DFT results

[r2SCAN ΔSCF on r2SCAN+rVV10 geometries] amorphous HfO2 bearing 6.7 OH groups per square nanometer, O atom (bonded to C and Hf, and to Hf of the surface; accepting an H bond from O; one of 3 alike) of intact adsorbed Hf(OMe)4, adsorbed at a surface density of 0.84 × 10¹⁴ per cm² (remark: its lab check passed, but had no case like this; one small patch, and a learned potential made the glass): EB(O 1s) (adsorbate-free surface E_vac = 0, calibrated to one experimental line) = 535.82 eV, O 1s CLS relative to the substrate component = 1.47 eV, O 1s initial-state shift vs. the substrate line = 0.73 eV, O 1s core-level shift from the substrate line (final-state part only) = 0.74 eV
[scalar-relativistic PBE0] isolated system of one neutral rhodium atom and one neutral cadmium atom, energy: CM frame, scattering: classical, potential: repulsive part, state: lowest found (remark: not checked against measurements): elastic momentum-transfer cross section Qm at 100 eV = 5.15 Å², elastic momentum-transfer cross section Qm at 300 eV = 3.29 Å², elastic momentum-transfer cross section Qm at 1000 eV = 1.86 Å², elastic momentum-transfer cross section Qm at 3000 eV = 1.03 Å²
[harmonic transition-state theory on r2SCAN+rVV10//rev-vdW-DF2] loss of one H atom from adsorbed CH2CHCCH to the Rh(211) surface, leaving CHCHCCH* and H* (remark: the same calculation in rev-vdW-DF2 missed its lab check on barriers; the slab's lower magnetic state isn't used): log₁₀ of the forward rate constant kf (s⁻¹) at 200 °C = 8.1, log₁₀ of the forward rate constant kf (s⁻¹) at 300 °C = 9.0, log₁₀ of the forward rate constant kf (s⁻¹) at 400 °C = 9.7, log10(k_rev/s⁻¹) at 300 °C, per site at unit coverages = 6.4, log10 of the reactive sticking coefficient at 300 °C = 0.0
[PBEsol ΔSCF on r2SCAN+rVV10 geometries] clean hexagonal La2O3(0001), C atom (in C2H3O2; bonded to 2 O and C, and to La of the surface) of reacted acetic acid (split into C2H3O2 (on La) and H (on O)), adsorbed at a surface density of 0.83 × 10¹⁴ per cm² (remark: its lab check passed, but had no case like this; other products may be lower; a little less sure, as it converged slowly): EB(C 1s) (adsorbate-free surface E_vac = 0, calibrated to one experimental line) = 293.11 eV
[detailed balance with unit sticking on RPBE//rev-vdW-DF2] adsorbed PtF2 on the Si-terminated (011) facet of PtSi (axes chosen so that b < a < c) (remark: the same calculation in rev-vdW-DF2 missed its lab check on binding energies; some starts fell apart, so it may be short-lived): common logarithm of the desorption rate coefficient k_des in s⁻¹ at 200 °C = -12.6, common logarithm of the desorption rate coefficient k_des in s⁻¹ at 300 °C = -7.7, common logarithm of the desorption rate coefficient k_des in s⁻¹ at 400 °C = -4.3
[LC-ωPBE-D3(BJ)/SMD//B3LYP-D4 with no outer waters and a literature proton hydration energy] ionic dissociation of C2H5NO2 in liquid H2O yielding C2H4NO2⁻ + H⁺, ligand, in any protonation state: acetohydroxamate (remark: the same calculation in ωB97M-V/SMD missed its lab check; the method's mean absolute error on like measurements is 3.8 log units): ionisation constant pKa at 25 °C = 16.4
[rev-vdW-DF2] substitutional Nb–Se vacancy complex, with Nb at the W site, in freestanding monolayer 2H-WSe2 (remark: a carrier spreads over the cell; not checked against measurements): pairing energy (> 0 is attractive) for neutral pair from neutral constituents = 0.04 eV
[r2SCAN meta-GGA] moly disilicide (MoSi2) (I4/mmm), unsupported Ø 1.65 nm nanowire with [100] axial orientation, made, Mo17Si34 per period, 51 atoms in total (remark: this method missed its lab check on elements' work functions; magnetic here, unlike the bulk, perhaps spuriously): electron work function = 4.55 eV
[RPBE//rev-vdW-DF2] HCOO on Mo(110) with 5.3 preadsorbed Cl atoms per nm², in-plane cell area 1.12 nm² (remark: the same calculation in rev-vdW-DF2 missed its lab check on clean surfaces; the layer rearranges into a higher form than its reference, and a lower one may exist): ΔE_form with H2O, CH4 and H2 gases as the energy reference = 1.34 eV, adsorption energy difference from the bare surface (positive if weaker) = 0.35 eV
[r2SCAN on HSE06 geometries] α-quartz silicon(IV) oxide (P3221), P replacing Si adjacent to P replacing Si (P_Si–P_Si), charge +1, spin 1/2, about C1 symmetry, nucleus: O with 2 P at 1.50 to 1.93 Å, 1.93 Å from the atom with the most spin (remark: this charge is never the stable one): ¹⁷O quadrupole coupling constant = -6.51 MHz, integrated spin magnetization in the atom's Voronoi volume = 0.166 electrons
[HSE06 on r2SCAN geometries] amorphous indium gallium zinc oxide with an atomic ratio of In:Ga:Zn = 1:3:2, O atom (bonded to 2 Ga and 2 Zn; 2.23 Å from the defect) at an O vacancy holding one H (charge -1; as H on metal; the missing O was bonded to 1 Ga and 3 Zn; nearest metals Ga at 1.6 Å, Zn at 1.6 Å, Ga at 2.0 Å, Ga at 3.2 Å and Ga at 3.3 Å) (remark: such values missed their lab check; a learned potential made the glass; it may ionize in a larger cell; metals trap two of the electrons, and in HSE06 such forms are almost never as stable as charge +1): ¹⁷O quadrupole coupling constant (C_Q) = 3.59 MHz
[transition-state theory on r2SCAN+rVV10] clean (100) surface of TiN, reaction nPrCOOH → C4H7O2* + H* (by O-H scission, with the H going to the surface's N; nPrCOOH = butanoic acid), 1.16 nm² slab cell, gas phase at 10 Pa (remark: this method missed its lab check on sticking probabilities; the saddle may be that of another motion): log10 of the backward rate constant (s⁻¹) at 250 °C = 8.0, log10 of the forward rate per site in s⁻¹ at 250 °C, ignoring the reverse reaction = 4.4